formula	space group	theory	elastic-constant Debye temperature TD [K]
TiSr4Ba2O8	I4/mmm, no. 139	SevenNet-l3i5+D3(BJ) (machine-learned potential)	395.6
Cu8AuNi2	C2/m, no. 12	DFT (PBEsol)	346.8
YMn4Si2	Cmmm	DFT (PBEsol)	623.0
Cu2Mg5Ca	Immm, no. 71	DFT (PBEsol)	318.8